Rb2NaInF6 in I4/m by TASK → electron band mass 0.80 m_e
Mg4HfAg in P4/mmm by PET-MAD-S 1.6 (machine-learned potential) → min. optical phonon freq. at Γ (imag. as negative) 56.98 cm^-1
CoZrF$_6$ in R$\bar{3}$, external pressure of 3 GPa by HSE06 → magnetization M 0.4 μ_B/atom
SrPbCd2O2S2 in P3m1 by rVV10 → elastic stiffness constant C$_{33}$ 86.06 GPa, elastic stiffness constant C$_{44}$ 21.58 GPa, ν$_{VRH}$ 0.339